{"compound": "β-Ga2O3:V (C2/m) with [V] = 1.6×10²¹ cm⁻³ (4.17% of the Ga sites)", "system": "dopants: neutral and periodic, site neighbors: 6 O, lattice: undoped r2SCAN, site symmetry: m, SOC: off", "method": "r²SCAN", "remark": "not checked against measurements", "calculated average energy of the next-to-lowest majority-spin dopant-induced band in the gap, from the valence band edge [eV]": 2.30, "calculated second-lowest majority-spin in-gap impurity band bottom above the VBM [eV]": 2.28, "calculated upper edge of the second-lowest majority-spin in-gap impurity band relative to the VBM [eV]": 2.33, "occupation of the second-lowest majority-spin in-gap impurity band [%]": 100, "V character of the second-lowest majority-spin impurity band in the band gap [%]": 84, "contribution of the neighbors of V to the second-lowest majority-spin impurity band in the gap [%]": 9}
{"compound": "C-substituted InAlP2 (P-4m2, 3.12% of In atoms replaced, dopant density 3.4×10²⁰ cm⁻³)", "system": "long-range-ordered alloy, q = 0 dopant with periodic images, r2SCAN lattice of the undoped host, site point group m, no SOC", "method": "r²SCAN", "remark": "not checked against measurements; another form is close in energy, and other methods may prefer it", "calculated average energy of the next-to-lowest majority-spin dopant-induced band in the gap, from the valence band edge [eV]": 1.74, "calculated second-lowest majority-spin in-gap impurity band bottom above the VBM [eV]": 1.46, "calculated upper edge of the second-lowest majority-spin in-gap impurity band relative to the VBM [eV]": 1.94, "occupation of the second-lowest majority-spin in-gap impurity band [%]": 0.0, "C character of the second-lowest majority-spin impurity band in the band gap [%]": 12, "contribution of the neighbors of C to the second-lowest majority-spin impurity band in the gap [%]": 26}
{"compound": "HfS2, P-3m1 phase, with 11.1% of Hf replaced by Nb (1.7 × 10^21 cm^-3)", "system": "layered bulk, neutral dopants in a periodic supercell, undoped r2SCAN+rVV10 lattice parameters, without SOC", "method": "LAK on r²SCAN+rVV10 geometries", "remark": "not checked against measurements; its carriers are neither clearly free nor bound", "calculated average energy of the next-to-lowest majority-spin dopant-induced band in the gap, from the valence band edge [eV]": 1.47, "calculated second-lowest majority-spin in-gap impurity band bottom above the VBM [eV]": 1.25, "calculated upper edge of the second-lowest majority-spin in-gap impurity band relative to the VBM [eV]": 1.54, "occupation of the second-lowest majority-spin in-gap impurity band [%]": 0.0, "Nb character of the second-lowest majority-spin impurity band in the band gap [%]": 60, "contribution of the neighbors of Nb to the second-lowest majority-spin impurity band in the gap [%]": 13}